Computed values

monoclinic La3Pd2Au4 (space group C2/m, monoclinic) by r²SCAN => nearest neighbours (Pd–Au) 2.69 Å, nearest neighbours (La–Pd) 3.12 Å
Ba3Ag4Au4 (space group Immm) by r²SCAN => nearest neighbours (Ag–Au) 2.74 Å, nearest neighbours (Ba–Au) 3.43 Å
triclinic C13H15N3O2S (space group P-1, triclinic) by r2SCAN+rVV10 => nearest neighbours (H–N) 1.02 Å, nearest neighbours (C–H) 1.08 Å, nearest neighbours (C–N) 1.32 Å, nearest neighbours (C–C) 1.39 Å, nearest neighbours (O–S) 1.43 Å
monoclinic KMgPu2Cl8 (space group P2/m, monoclinic) by r2SCAN+rVV10 => nearest neighbours (Mg–Cl) 2.48 Å, nearest neighbours (Pu–Cl) 2.77 Å, nearest neighbours (K–Cl) 2.96 Å
rhombohedral CdMn3I8 (space group R-3m, rhombohedral) by r2SCAN+U+rVV10 => nearest neighbours (Mn–I) 2.92 Å, nearest neighbours (Cd–I) 2.98 Å
monoclinic NiZr2S4 (space group C2/m, monoclinic) by r²SCAN => nearest neighbours (Ni–S) 2.38 Å, nearest neighbours (Zr–S) 2.55 Å
tetragonal Sc4AuZn3 (space group P4/mmm, tetragonal) by r²SCAN => nearest neighbours (Sc–Zn) 2.88 Å, nearest neighbours (Sc–Au) 2.90 Å
tetragonal Ti4FeRh3 (space group P4/mmm, tetragonal) by r²SCAN => nearest neighbours (Ti–Fe) 2.57 Å, nearest neighbours (Ti–Rh) 2.68 Å
Fr5CuSb2 (space group R-3m) by r2SCAN+rVV10 => nearest neighbours (Cu–Sb) 2.49 Å, nearest neighbours (Fr–Cu) 3.84 Å, nearest neighbours (Fr–Sb) 3.89 Å, nearest neighbours (Fr–Fr) 4.04 Å
monoclinic CuAl (space group Cm, monoclinic) by r²SCAN => nearest neighbours (Cu–Al) 2.54 Å
rhombohedral CaPb2As2 (space group R-3m, rhombohedral) by r2SCAN+rVV10 => nearest neighbours (Pb–As) 2.84 Å, nearest neighbours (Ca–As) 3.01 Å
trigonal KCdScBr6 (space group P-31c, trigonal) by r2SCAN+rVV10 => nearest neighbours (Sc–Br) 2.66 Å, nearest neighbours (Cd–Br) 2.77 Å, nearest neighbours (K–Br) 3.22 Å
tetragonal Y4RuIr3 (space group P4/mmm, tetragonal) by r²SCAN => nearest neighbours (Y–Ru) 2.94 Å, nearest neighbours (Y–Ir) 2.95 Å
orthorhombic SrCuCrS3 (space group Cmcm, orthorhombic) by r²SCAN => nearest neighbours (Cu–S) 2.26 Å, nearest neighbours (Cr–S) 2.51 Å, nearest neighbours (Sr–S) 2.96 Å
hexagonal BaVSe3 by r²SCAN => nearest neighbours (V–Se) 2.52 Å, nearest neighbours (Ba–Se) 3.49 Å
Cs2KSn2Br7 (space group I4/mmm) by r2SCAN+rVV10 => nearest neighbours (Sn–Br) 2.88 Å, nearest neighbours (Cs–Br) 3.54 Å, nearest neighbours (K–Br) 3.95 Å